Simulation summary

[r2SCAN meta-GGA] non-crystalline Ga-Zn oxide of metal composition Ga:Zn = 1:1, O atom (bonded to 1 Ga and 3 Zn; 2.61 Å from the defect) at an O vacancy with one H 2.5 Å away (charge -1; as H on metal; the missing O was bonded to 1 Ga and 2 Zn; the metals nearest to the vacant site are Ga at 1.6 Å, Zn at 1.7 Å, Zn at 2.2 Å, Ga at 2.9 Å and Ga at 3.3 Å) (remark: not checked against measurements; a learned potential made the glass; metals trap two of the electrons; without the cell's charged background, about 0.2 eV higher per unit of positive charge; with the core hole its sign may differ): initial-state O 1s core-level binding energy shift relative to the O average in the defect-free film = -0.10 eV, initial-state O 1s core-level binding energy shift relative to the same atom in the defect-free structure = -0.44 eV
[HSE06 hybrid DFT] InGaZnO4 [No. 10], Zn–Li complex (Zn(Ga)–Li(Zn)), Ga and Zn ordered in rows, charge +1, spin 3/2, about C1 symmetry, nucleus: Zn with 4 O at 1.94 to 1.98 Å, 6.26 Å from the atom with the most spin (remark: the isotropic part lacks core polarization): ⁶⁷Zn isotropic hyperfine interaction A_iso = -8.73 MHz, axial component (A∥ − A_iso)/2 of the ⁶⁷Zn hyperfine tensor = 1.04 MHz
[ωB97M-V/SMD//B3LYP-D4] wet-etch step in which H3PO4 in water breaks the Ti-O bond of the TiO2 cluster model Ti(OH)3-OTi(OH)3, 1 further explicit water, [etchant] = 1 M, path with the metal binding the incoming group first (remark: this method missed its lab check; rough, as its top isn't a saddle; B3LYP-D4 and ωB97M-V disagree, so the saddle may be misplaced; the metal has fewer neighbors than in many solids, so may react far more easily than its film; the metal may hold too few waters; ωB97M-V's barriers on metals are below measured ones; forms with a further bridge, which can be much lower, were left out): ΔE‡_elec(gas) contribution to ΔG‡ (25 °C) = 84.7 kJ/mol, continuum solvation contribution to ΔG‡ at 25 °C = -18.2 kJ/mol, zero-point energy contribution to the Gibbs free energy of activation at 25 °C = -12.1 kJ/mol, thermal enthalpy contribution to the Gibbs free energy of activation at 25 °C = 2.2 kJ/mol, entropic component of the activation free energy (−TΔS, 25 °C) = -8.1 kJ/mol
[PBEsol on HSE06 geometries] diamond cubic Si [No. 227], S–N complex (S(Si)–N(Si)), charge 0, spin 1/2, about C3v symmetry, nucleus: Si with 4 Si at 2.36 to 2.37 Å, 5.92 Å from the atom with the most spin, mean of 6 alike (remark: the cell is far too small for this state; sensitive to the k-mesh): spin density integrated over the atom's Voronoi cell = 0.007 electrons
[r2SCAN meta-GGA] RuAl [No. 221], diffusion of interstitial Br (remark: not checked against measurements; the small cell strains the interstitial, raising its energy; the small cell strains the saddle, raising its energy): 3D migration energy barrier Em without zero-point correction = 0.83 eV, ZPE-corrected migration barrier for 3D diffusion = 0.81 eV
[HSE06 hybrid DFT] ZrO2 [Pca21], interstitial Cl: closest chlorine–zirconium distance, charge state -3 = 2.41 angstrom, closest chlorine–zirconium distance, charge state -4 = 2.43 angstrom
[r²SCAN+rVV10] O3 adsorbed on As-S dimer-terminated GaAs(100)-(2×2), molecularly adsorbed at 0.78 per nm² (remark: not checked against measurements; at best metastable, as a reacted form is lower in r2SCAN+rVV10): adsorption energy (negative if bound) = -1.60 eV
[LAK ΔSCF on r²SCAN geometries] amorphous In2O3, O atom (neighbours In at 2.05 Å (which has 4 O), In at 2.09 Å (5 O), In at 2.10 Å (6 O); 2.91 Å from the defect) at an O vacancy (charge 0; the missing O was bonded to 4 In; nearest metals In at 1.9 Å, In at 2.1 Å, In at 2.3 Å, In at 2.8 Å and In at 3.9 Å) (remark: not checked against measurements; a learned potential made the glass; the structure isn't a minimum in HSE06; it may ionize in a larger cell): EB(O 1s) − ⟨EB(O 1s, defect-free film)⟩ = -0.24 eV
[LAK ΔSCF on r²SCAN geometries] a-InGaZnO (In:Ga:Zn = 3:1:1), O atom (neighbours Zn at 2.05 Å (which has 4 O), Zn at 2.08 Å (4 O), In at 2.10 Å (5 O), In at 2.16 Å (4 O); 2.46 Å from the defect) at an O vacancy (charge +2; the missing O was bonded to 3 In and 1 Zn; nearest metals In at 2.5 Å, In at 2.6 Å, Zn at 2.7 Å, In at 2.9 Å and In at 3.4 Å) (remark: not checked against measurements; a learned potential made the glass; without the cell's charged background, about 0.2 eV higher per unit of positive charge): EB(O 1s) − ⟨EB(O 1s, defect-free film)⟩ = 0.78 eV
[PBEsol on HSE06 geometries] theta-Al2O3, H–N complex (H(i)–N(O)), charge -1, spin 1/2, on the O site with 3 Al at a mean 1.83 Å, about Cs symmetry, nucleus: H with 1 N at 1.09 Å, part of the defect and with the most spin (remark: this charge is never the stable one): ¹H Fermi contact coupling = 15.4 MHz, T(¹H) (A∥ = A_iso + 2T) = 25.7 MHz, spin density integrated over the atom's Voronoi cell = 0.213 electrons
[r²SCAN+rVV10//rev-vdW-DF2] reaction 4 [Al(N(CH3)2)3]2(g) + TaBr5(g) → Al3Ta(s) + 5 Al(N(CH3)2)2Br(g) + 7 HN(CH3)2(g) + 7 CH3NCH2(g) (remark: this method missed its lab check, putting depositions too far uphill): electronic energy of reaction = 17.76 eV, reaction free energy at 200 °C with each gas at 1 bar = 4.96 eV, reaction free energy at 300 °C with each gas at 1 bar = 2.49 eV, reaction free energy at 400 °C with each gas at 1 bar = 0.03 eV
[DD-r²SCAN] wurtzite GaN [P63mc], Li on Ga's site next to Mg on Ga's site, net spin 1 μB at charge 0 and 2 μB at charge -1, in a metastable form at charge -1 (remark: such barriers missed their lab check, and real ones can be far lower): electron capture barrier Eb (classical, CCD, initial charge state q = 0) = 0.03 eV, electron capture barrier from Marcus theory (initial charge state 0) = 0.02 eV, Marcus barrier for hole capture in charge state -1 = 0.79 eV
[r2SCAN meta-GGA] non-crystalline In-Ga oxide of metal composition In:Ga = 1:1, Ga atom (bonded to 5 O; to 4 O without the defect; 2.12 Å from the defect) at an O vacancy (charge +2; the missing O was bonded to 1 In and 2 Ga; nearest metals Ga at 1.9 Å, Ga at 2.1 Å, In at 2.4 Å, In at 3.4 Å and In at 3.6 Å) (remark: not checked against measurements; a learned potential made the glass; without the cell's charged background, about 0.2 eV higher per unit of positive charge; with the core hole its sign may differ): initial-state Ga 1s core-level binding energy shift relative to the Ga average in the defect-free film = 0.49 eV, initial-state Ga 1s core-level binding energy shift relative to the same atom in the defect-free structure = 0.63 eV
[r2SCAN meta-GGA] InP [F-43m], In vacancy at the In core of the 90° Shockley partial, Burgers vector 1/6⟨112⟩, line along ⟨110⟩, glide plane (111), core structure: glide set, with the double-period reconstruction, one defect per 16.7 Å of line (remark: not checked against measurements; a neighbour fills the vacancy at the core or in the bulk): ε(+3/+1) − E_VBM in the bulk = 0.07 eV, ε(+1/-3) − E_VBM in the bulk = 0.80 eV
[r²SCAN+rVV10] initially bare Ir(100), after adsorbing 3.4 N per nm², 1.18 nm² cell (remark: a rebuilt layer, which a real surface needn't reach): mean Bader charge of added N bonded to 3 Ir = -0.82 e, mean N-Ir bond length for added N bonded to 3 Ir = 1.929 angstrom
[PBEsol on r²SCAN geometries] NbB2 [P6/mmm], Sb migration by the vacancy mechanism, on Nb's site, paired with a vacancy of Nb (remark: not checked against measurements): solute–vacancy binding energy (positive = attractive) = 0.42 eV
[HSE06 on r²SCAN geometries] non-crystalline In-Ga oxide of metal composition In:Ga = 1:2, Ga atom (with a share of the trapped electrons; neighbours O at 1.89, 1.95 and 2.01 Å; nearest metal In at 2.78 Å; 1.53 Å from the defect) at an O vacancy (charge 0; the missing O was bonded to 3 Ga; nearest metals Ga at 1.5 Å, In at 2.2 Å, Ga at 2.8 Å, Ga at 2.9 Å and Ga at 3.4 Å) (remark: such values missed their lab check; a learned potential made the glass): ⁷¹Ga QCC (C_Q) = 24.3 MHz, electric-field-gradient (EFG) asymmetry η = 0.58
[HSE06 on r²SCAN geometries] a-InGaZnO (In:Ga:Zn = 2:3:1), O atom (bonded to 2 In and 1 Ga; 3.29 Å from the defect) at an O vacancy holding two H (charge +2; as one H on metal and a hydroxyl; the missing O was bonded to 2 In and 1 Ga; nearest metals Ga at 1.8 Å, In at 2.1 Å, In at 2.5 Å, Ga at 2.9 Å and Zn at 3.1 Å) (remark: such values missed their lab check; a learned potential made the glass): ¹⁷O NMR quadrupolar coupling parameter C_Q = 5.49 MHz
[DFT (PBEsol)] a single Nb adatom on W(110), with half a layer of O in threefold hollows (2×1), including any reaction with the surface (remark: the same calculation in r2SCAN+rVV10 missed its lab check; it reacts with the surface, and a lower structure may well be missing; the program warned about an electronic state): Eb = E_slab + E_atom − E_slab+atom = 6.48 eV
[r2SCAN meta-GGA] cubic Y2O3 [No. 206], Ni dopant on an Y site, Y site in a shell of 6 O, mean radius 2.28 Å, charge states -1 and -2 with net moments of 2 μB and 1 μB respectively, the -1 state being metastable (remark: this method missed its lab check): ε(−1/−2) − Ev = 3.59 eV, Ec − ε(−1/−2) = 1.08 eV
[TASK] an N vacancy with added H near the interface of Si3N4 on Si(001), 2.1 Å into the amorphous Si3N4 from interface 1 (remark: one site in one model; shallow levels aren't counted; includes a wider rearrangement of the stack; the defect moves or rebonds away from this site): Fermi-level-independent charge state within the band gap of Si = 0.00 e
[r2SCAN meta-GGA] amorphous In-Ga oxide (In:Ga = 1:5), Ga atom (bonded to 4 O and 1 H; to 5 O without the defect; 1.85 Å from the defect) at an O vacancy holding two H (charge 0; as two H on metals; the missing O was bonded to 3 Ga; nearest metals Ga at 1.9 Å, Ga at 1.9 Å, Ga at 2.1 Å, Ga at 3.1 Å and Ga at 3.6 Å) (remark: not checked against measurements; a learned potential made the glass; with the core hole its sign may differ): initial-state Ga 1s core-level binding energy shift relative to the Ga average in the defect-free film = 0.50 eV, initial-state Ga 1s core-level binding energy shift relative to the same atom in the defect-free structure = 0.36 eV
[r2SCAN meta-GGA] amorphous In-Ga-Zn oxide (In:Ga:Zn = 3:2:1), O atom (bonded to 2 In and 1 Ga; 3.35 Å from the defect) at an O vacancy (charge +2; the missing O was bonded to 1 In, 2 Ga and 1 Zn; nearest metals In at 2.3 Å, Zn at 2.4 Å, Ga at 2.6 Å, Ga at 2.7 Å and Ga at 3.1 Å) (remark: such values missed their lab check; a learned potential made the glass): ¹⁷O NMR quadrupolar coupling parameter C_Q = -3.32 MHz, electric-field-gradient (EFG) asymmetry η = 0.43
[rev-vdW-DF2//r²SCAN+rVV10] InF3(01-12), ligand transfer F* + AlCl(CH3)2 → CH3* + AlFCl(CH3), which hands CH3 to a top In atom (originally bonded to 6 F; already with 1 CH3 in place of as many F), 1.17 nm² cell (remark: r2SCAN+rVV10 missed its lab check on barriers; a higher saddle may lie on the way; a lower path may exist; other bonds change too; the barrier may be largely the molecule's release from another site): reverse activation energy from the adsorbed products = 2.19 eV, maximum energy climb along the path through desorption, from any state to a later one = 2.53 eV